DFT results

Crystal; Symmetry; Case; measured; Functional; Result
Mn5Fe5Ga2; #12; -; -; PET-OMat-S (machine-learned potential); K0 147 GPa
B1 PbSe; -; nickel substitutional on lead (Ni_Pb), 1 out of 16; undoped PbSe (Fm-3m): band gap 0.27 eV (approximate); PBE0-1/3; "theoretical max. energy gap near EF 1.737 eV; theoretical ε(lowest unoccupied) − ε(highest occupied) 1.737 eV; net magnetic moment of the simulation cell (spin only) 2 Bohr magnetons; highest spin moment of any atom 1.675 Bohr magnetons"